Calculated properties

| formula | case | functional | remark | sublimation entropy at 298 K and 1 bar [J/(mol K)] |
|---|---|---|---|---|
| sublimation Cu2(C6H6F9O3P)4(O2CCF3)2(s) → Cu2(C6H6F9O3P)4(O2CCF3)2(g) (C6H6F9O3P has SMILES FC(F)(F)COP(OCC(F)(F)F)OCC(F)(F)F) | ordered representation of a disordered molecular crystal, in space group P21/c, primitive cell containing 2 formula units | rev-vdW-DF2 | this method missed its lab check on differences between like compounds; probably too high, as the crystal has no thermal expansion or disorder; a very soft mode may overstate the entropy and pressure | 397 |